* NaSrAlH6 (F-43m, No. 216): r2SCANh atomic volume 11.2 Å3/atom
* CTe2 (Pa-3): HSE06+D3 (remark: without LO-TO splitting) highest optical phonon frequency at Γ 1132 cm⁻¹
* Zr2Nb2Cu (I4/mmm, No. 139): PBEsol min. optical phonon freq. at Γ (imag. as negative) 86.68 cm⁻¹, phonon-limited basal-plane resistivity at room temperature 31.70 μΩ-cm, phonon resistivity ρ_ph parallel to c at room temperature 76.78 μΩ-cm, EPC constant λ 0.798, electron mean free path at room temperature 2.526 nm
* MgCd5S2Te4 (P3m1, No. 156): r2SCAN formation enthalpy -0.71 eV/atom